compound, symmetry, system, theory, remark, result
(001)-oriented tetragonal Ga2MnSe4 surface, "P-42m, #111", "top layer half a plane of Mn, then 2 Se", r2SCAN+rVV10, -, m_loc of the uppermost Mn sites 4.10 μB
(010)-oriented kieserite-type ZnSeO4·H2O surface, -, "top layer half a plane of Zn, then 2 O", DFT (r2SCAN), -, mean tensile surface stress (τ11 + τ22)/2 -1.0 N/m
(100)-oriented monoclinic BaB2F8 surface, "C2/m, #12", "top layer F, then B, from the bulk band edges", hybrid DFT (HSE06), -, ionization energy 12.47 eV
(0001)-oriented hexagonal Hf2S surface, "P63/mmc, #194", "top layer half a plane of S, then Hf", DFT (r2SCAN), -, specific surface energy 1.47 J m⁻²
(01-1)-oriented triclinic Ti2Se9 surface, "P-1, #2", "top layer 3 Se, then Se", r2SCAN+rVV10, -, specific surface energy 0.15 J m⁻²
alpha-quartz SiO2, "P3221, #154", boron–copper defect pair (B_{Si}–Cu_{i}), hybrid DFT (HSE06), -, total magnetic moment in charge state +1 1 μB; total magnetic moment in charge state 0 0 μB
(110)-oriented cubic Ru3ZrC surface, "Pm-3m, #221", "top layer half a plane of Ru, then ZrRuC", DFT (r2SCAN), -, outward shift δz of outer Ru atoms with respect to mid-slab -0.19 Å
(101)-oriented orthorhombic CuLi2O2 surface, "Immm, #71", "top layer Li, then O and, on the other side, top layer Cu, then Li", DFT (r2SCAN), -, surface energy γ̄ (mean of top and bottom surfaces) 1.16 J m⁻²; energy of the lowest unoccupied surface state below the CBM 0.67 eV; isotropic part of the mean tensile surface stress 1.2 N/m
Hf0.75Sc0.25B2, "P6/mmm, #191", random solid solution, DFT (r2SCAN), -, volume 9.9 Å³/atom
triclinic Sb2S6O21, "P-1, #2", "magnesium dopant on an antimony site (Mg_{Sb}), Wyckoff 2i, x = 0.24, y = 0.08, z = 0.74, growth conditions giving the defect its lowest formation energy", r2SCAN+rVV10 with HSE06 band edges, further charges may be stable, "E_f(q = 0, EF = E_VBM) 1.28 eV; E_f(q = -1, EF = E_VBM) 3.26 eV"
(210)-oriented orthorhombic CoNbP surface, "Pnma, #62", "top layer P, then Nb", DFT (r2SCAN), -, specific surface energy 1.99 J m⁻²
15R-SiC, -, "silicon vacancy (V_{Si}), 3a site at (0, 0, 0.27)", r2SCAN with HSE06 band edges, -, "ZPL (e⁻ capture at q = +2) 1.47 eV; Franck–Condon relaxation energy on electron trapping by the +2 charge state 0.35 eV; ⟨ħω⟩ (e⁻ capture, initial q = +2) 92 meV; lower bound on the Huang–Rhys factor S for electron capture in charge state +2 3.8; configuration-coordinate crossing-point barrier for electron capture by the +2 charge state 0.88 eV; photoluminescence peak energy for radiative recombination of a conduction-band electron with the defect in charge state +2 1.11 eV"
(100)-oriented tetragonal Ga4AgCu surface, "P4/mmm, #123", "top layer half a plane of AgGa2, then CuGa2", DFT (r2SCAN), -, outward shift δz of outer Ag atoms with respect to mid-slab -0.46 Å; outward shift δz of outer Ga atoms with respect to mid-slab -0.48 Å
CuInCr4S8, F-43m, "(110) surface, ending in S over CrS and CuInCr2S4, from the bulk band edges", DFT (r2SCAN), -, ionization energy 5.89 eV
(100)-oriented monoclinic AgP2 surface, "P21/c, #14", "top layer Ag, then P, from the bulk band edges", hybrid DFT (HSE06), -, conduction band minimum below the vacuum level 2.81 eV
(10-10)-oriented trigonal NiTaP8 surface, "P-31c, #163", "top layer TaP4, then 2 P", DFT (r2SCAN), -, mean tensile surface stress (τ11 + τ22)/2 0.9 N/m
(001)-oriented orthorhombic MoBaO3 surface, "C2221, #20", "top layer Mo, then BaO3, from the bulk band edges", r2SCAN+U, -, conduction band minimum below the vacuum level 3.56 eV
(11-1)-oriented M'-TaYO4 surface, "P2/c, #13", "top layer O, then 2 O", DFT (r2SCAN), -, calculated E_gap at the surface 4.32 eV
(0001)-oriented hexagonal MoSeS surface, "P-6m2, #187", "top layer Se, then Mo, from the bulk band edges", hybrid DFT (HSE06), -, ionization energy 5.52 eV
(103)-oriented tetragonal Au2V3 surface, "I4/mmm, #139", "top layer half a plane of V, then V and Au", DFT (r2SCAN), -, work function φ 4.05 eV
(010)-oriented monoclinic Mg2C3 surface, "C2/m, #12", "top layer Mg2C3, then Mg2C3", DFT (r2SCAN), -, mean tensile surface stress (τ11 + τ22)/2 2.3 N/m
3R-AlAgO2, -, "nitrogen dopant on an oxygen site (N_{O}), assuming phase equilibrium with the bulk decomposition products", r2SCAN with HSE06 band edges, -, formation energy with the Fermi level at midgap 5.01 eV
(001)-oriented tetragonal AgYSe2 surface, "P-421m, #113", "top layer 2 Se, then Y, from the bulk band edges", DFT (r2SCAN), -, conduction band minimum below the vacuum level 3.77 eV
(101)-oriented tetragonal Ru2TaSc surface, "P4/mmm, #123", "top layer Ru, then Ta", DFT (r2SCAN), -, work function φ 4.05 eV
orthorhombic LiVO5Te, "P212121, #19", silicon dopant on a vanadium site (Si_{V}), r2SCAN with HSE06 band edges, -, "ZPL (e⁻ capture at q = 0) 2.43 eV; Franck–Condon relaxation energy on electron trapping by the 0 charge state 1.20 eV; ⟨ħω⟩ (e⁻ capture, initial q = 0) 64 meV; lower bound on the Huang–Rhys factor S for electron capture in charge state 0 18.7; configuration-coordinate crossing-point barrier for electron capture by the 0 charge state 0.32 eV; photoluminescence peak energy for radiative recombination of a conduction-band electron with the defect in charge state 0 1.24 eV"
Zr2Co3Ir, R-3m, "(10-11) surface, ending in Co2Ir over Zr", DFT (r2SCAN), -, work function φ 4.76 eV
ZrPtAl, P-62m, "(10-10) surface, ending in Zr over Pt", DFT (r2SCAN), -, work function φ 3.69 eV
(100)-oriented cubic NiSi64 surface, "P-43m, #215", "top layer 8 Si, then NiSi8, from the bulk band edges", DFT (r2SCAN), -, conduction band minimum below the vacuum level 4.26 eV
(0001)-oriented alpha-Sn4Ir surface, -, "top layer 2 Sn, then Sn", DFT (r2SCAN), -, work function φ 4.51 eV
Zn0.875Mg0.125GeP2, "I-42d, #122", random solid solution, DFT (r2SCAN), -, E_f -0.30 eV/atom
(001)-oriented tetragonal AlAuV surface, "P4/nmm, #129", "top layer Au, then Al", DFT (r2SCAN), -, specific surface energy 1.16 J m⁻²
monoclinic PdTeO3, "C2/m, #12", -, r2SCAN+rVV10, -, energy of exfoliation 30.9 meV/Å²; exfoliation energy 72 meV atom⁻¹; single-layer ionisation potential 3.73 eV; electron affinity of an isolated layer 3.64 eV